With r2SCAN+U+rVV10 shifted to the HSE06 gap, we obtain for RbKMnCl$_6$ in P312 a calculated optical absorption onset relative to E$_g$ of 0.13 eV, a lowest photon energy with direct absorption coefficient α$_{dir}$ ≥ 10 μm⁻¹ of 2.88 eV, an optical absorption coefficient for vertical transitions at a wavelength of 589 nm of 0.00 per μm and an ideal solar cell efficiency for a 0.5 μm thick absorber with direct absorption only of 12.3 %. With r²SCAN, we obtain for Pm$_3$AgO$_6$ in P-1 an electron band mass of 1.70 mₑ. Calculations on Pr3ReO8 in P21/c with r²SCAN yield an elastic constant C$_{11}$ of 200 GPa, an elastic constant C$_{12}$ of 108 GPa, an elastic constant C$_{13}$ of 86.3 GPa, an elastic constant C$_{22}$ of 257 GPa, an elastic constant C$_{23}$ of 108 GPa and an elastic constant C$_{33}$ of 221 GPa. Calculations on La$_4$BiAsSe$_2$ in P2/m with r2SCAN+rVV10 yield an enthalpy of formation of -1.92 eV/atom. Calculations on CsPuSe$_2$ in R-3m with r2SCAN+rVV10 yield a m*$_{DOS}$ (electrons) of 13 mₑ, a 300 K effective density of conduction-band states N$_C$ of 1.1e+21 cm⁻³, a CB1–CB2 separation within the CBM spin channel of 0.03 eV, an energy distance to the bottom of the conduction band of opposite spin of 0.83 eV, an effective mass (holes) of 0.54 mₑ and a hole density-of-states effective mass of 0.50 mₑ. Calculations on Y$_2$AuO$_2$ in I4/mmm with r²SCAN yield an Im ε$_{inter}$ at ħω = 0.5 eV of 11, an Im ε$_{inter}$ at ħω = 0.75 eV of 4.3, an Im ε$_{inter}$ at ħω = 1 eV of 1.4, an Im ε$_{inter}$ at ħω = 1.25 eV of 0.75, an Im ε$_{inter}$ at ħω = 1.5 eV of 1.1 and an Im ε$_{inter}$ at ħω = 2 eV of 1.0. Calculations on RbAgScCl$_5$ in C2/c with r2SCAN+rVV10 yield a m*$_{DOS}$ (electrons) of 1.6 mₑ, a 300 K effective density of conduction-band states N$_C$ of 5.2e+19 cm⁻³, an energy separation to the next conduction band of 0.18 eV, an effective mass (holes) of 2.7 mₑ, a hole density-of-states effective mass of 2.4 mₑ and a N$_V$ (300 K) of 9.1e+19 cm⁻³. Calculations on RbIn$_4$ in I4/mmm with r²SCAN yield an Im ε$_{inter}$ at ħω = 0.5 eV of 40, an Im ε$_{inter}$ at ħω = 0.75 eV of 16, an Im ε$_{inter}$ at ħω = 1 eV of 9.3, an Im ε$_{inter}$ at ħω = 1.25 eV of 27, an Im ε$_{inter}$ at ħω = 1.5 eV of 18 and an Im ε$_{inter}$ at ħω = 2 eV of 24. With r²SCAN, we obtain for Cu2Au3Zn3 in P-62m a ρλ along the worst axis of 13.5 ×10⁻¹⁶ Ω m². With r²SCAN, we obtain for Na2NpPuN4 in P2/m a b-axis hole mass m$_h$,b of 2.3 mₑ, an effective mass of holes at 4° to the c-axis of 2.5 mₑ and a m$_h$* (4° from a*) of 10 mₑ. With r2SCAN+rVV10, we obtain for C$_7$H$_6$Cl$_2$N$_2$S in P-1 a G of 7.2 GPa, a Young's modulus of elasticity of 18.3 GPa, a transverse contraction ratio of 0.28, a density of 1.71 g/cm³, an incompressibility K of 11.2 GPa and a universal anisotropy of 3.4. Calculations on La$_4$PdIn$_{12}$ in Im-3m with r²SCAN yield a DOS at E$_F$ of 0.25 per eV per atom.